DFT results

GGA-PBEsol predicts that orthorhombic NdIr2Cd in Pmma has a near-Fermi-level density of states (DOS, window half-width ≈ 0.2 eV) of 0.912 states/eV per atom.